Calculated properties

When O interstitial in low-density amorphous InGaZnO4 (5.24 g/cm³) (average over sites, Fermi energy at the conduction band bottom, with respect to ½O2) is calculated with HISS (remark: a learned potential made the glass; not checked against measurements, and a related check on crystals missed), the E_form, charge state 0 is 0.87 eV and the E_form, charge state -2 is -1.98 eV.
When a C atom (bonded to H, 2 C and Ru; C-C 1.43 Å, C-Ru 2.19 Å; one of 2 alike) of gaseous (2,4-dimethylpentadienyl)(ethylcyclopentadienyl)ruthenium (Ru(EtCp)(dmpd)) (free molecule) is calculated with RPBE ΔSCF on r2SCAN+rVV10 geometries (remark: its lab check passed, but lacked some of these elements), the C 1s ionization potential (IP, relative to vacuum, aligned to one experimental line) is 289.78 eV and the C 1s binding energy shift relative to C bonded to 4 H in gas-phase CH4 is -1.06 eV.
We ran r2SCAN on an O atom (bonded to 4 Zn at 1.89 to 2.28 Å) in amorphous indium-zinc oxide (1:5 In:Zn) (melt-quench model no. 2, without defects) (remark: such values missed their lab check; a learned potential made the glass) and found that its ¹⁷O C_Q is -2.71 MHz and its EFG tensor asymmetry is 0.40.
When the oxidation of SiH2(OH)–SnH3 (SiGeSn model cluster) at the Si–Sn bond by CH3COOOH(aq) (3 extra explicit H2O, [etchant] = 1 M, multistep oxidation pathway) is calculated with PBE0-D3(BJ)/SMD//B3LYP-D4 (remark: this method missed its lab check; the change with temperature is unreliable), the log10(k_Eyring/s⁻¹) per bond at 80 °C with 1 mol/L etchant is 1.8.
When an O atom (bonded to 3 Ga; 3.16 Å from the defect) at interstitial H (charge -1; as H on metal; nearest metals Ga at 1.7 Å, Ga at 2.0 Å, Ga at 2.5 Å, Zn at 2.9 Å and Ga at 3.1 Å) in amorphous gallium-zinc oxide (5:1 Ga:Zn) is calculated with r2SCAN (remark: such values missed their lab check; a learned potential made the glass; usually not the lowest form at this charge), the ¹⁷O C_Q is 4.66 MHz and the EFG tensor asymmetry is 0.72.
We ran r2SCAN on diffusion of interstitial Ga in wurtzite AlN [#186] (path: the lowest for long-range travel within one plane, charge +3) (remark: a rival form or path lies close; not checked against measurements) and found that its lowest principal value of the elastic dipole difference, saddle point minus orientation-averaged ground state (positive = expansive) is 2.2 eV, its intermediate principal value of the saddle-point elastic dipole tensor relative to the orientation-averaged ground state (positive = expansive) is 5.8 eV and its highest principal value of the activation elastic dipole tensor (saddle point minus orientation-averaged ground state, positive for expansion) is 13.0 eV.
When the gas-phase dissociative electron attachment e⁻ + B(allyl)Me2 → B(allyl)Me⁻ + CH3 is calculated with r2SCAN-D4//ωB97X-D3(BJ) (remark: not checked against measurements), the thermochemical threshold at 0 K is 2.30 eV.
We ran harmonic transition-state theory on r2SCAN+rVV10//rev-vdW-DF2 on the reaction Al(CH3)2Cl* → Al(CH3)2* + Cl* on Al-terminated θ-CuAl2(001) precovered with 10.9 N per nm² (1.46 nm² cell) (remark: the same calculation in rev-vdW-DF2 missed its lab check on clean surfaces' barriers; the surface itself rearranges; may include a further rebuilding of the surface; any barrier to entering the layer is left out) and found that its log10 of the reactive uptake coefficient at 300 °C, excluding site blocking by the layer is 0.0.
We ran harmonic transition-state theory on RPBE//rev-vdW-DF2 on the reaction Ru(C6H6)(chd)* → Ru(C6H6)* + chd* on Ru(0001) precovered with 1.3 chd per nm² (1.59 nm² cell, chd: 1,3-cyclohexadiene) (remark: the search may have missed a lower arrangement of the layer; only an estimate, as no saddle converged; may be too fast, as any rise to the separated fragments isn't counted; the reactant is unbound in this method, so this means little) and found that its log10(k_f/s⁻¹) at 200 °C is -22.4, its log10(k_f/s⁻¹) at 300 °C is -16.0 and its log10(k_f/s⁻¹) at 400 °C is -11.4.
We ran transition-state theory on CCSD(T)//PBE0-D3(BJ) on the gas-phase reaction AlCl2(NEtMe) → AlHCl2 + MeN=CHMe (remark: not checked against measurements; the saddle lies below the separated products) and found that its log10 k_uni (s⁻¹) in the high-pressure limit at 200 °C is -3.8, its log10 k_uni (s⁻¹) in the high-pressure limit at 300 °C is -0.8 and its log10 k_uni (s⁻¹) in the high-pressure limit at 400 °C is 1.3.
We ran r2SCAN+rVV10 + spin-orbit coupling on an out-of-plane pair of neighboring Cl_S substitutions in unsupported monolayer 2H-MoS2 (remark: such values missed their lab check) and found that its charge-state transition level (2+/+) referenced to the VBM is 0.08 eV, its charge-state transition level (2+/+) under the CBM is 1.65 eV, its CTL (+2/+1) w.r.t. vacuum is -6.04 eV, its charge-state transition level (+/0) referenced to the VBM is 0.97 eV, its donor ionization energy (+/0) is 0.76 eV and its CTL (+1/0) w.r.t. vacuum is -5.16 eV.
When one W atom on free-standing nanoporous graphene with a pore made by removing one carbon hexagon, its 6 rim atoms replaced by N is calculated with RPBE on r2SCAN+rVV10 geometries (remark: the same calculation in r2SCAN+rVV10 missed its lab check), the adsorption energy at the most stable site, relative to the isolated atom (positive = bound) is 5.09 eV and the energy change from an adatom on the pristine sheet to the most stable site is -5.04 eV.